Simulation summary

## Co<sub>7</sub>Al<sub>3</sub> [C2/m, No. 12]
r²SCAN results
modulus of rigidity: 108 GPa
tensile modulus: 270 GPa

## MnFeGa2 [P4/mmm]
r²SCAN results
V/N: 13.5 Å3/atom